Crystal & Symmetry & Functional & Formation energy [eV/atom] \\
\hline
C$_{10}$H$_{16}$ClN$_3$O$_3$ & P-1 & r2SCAN+rVV10 & -0.26 \\
Ti$_2$AlRbO$_6$ & C2/c & DFT (r2SCAN) & -3.09 \\
ScCuCa$_2$O$_3$Se & P4/nmm & DFT (r2SCAN) & -2.65 \\
Pt$_2$Rh$_2$W & C2/m & DFT (r2SCAN) & -0.22 \\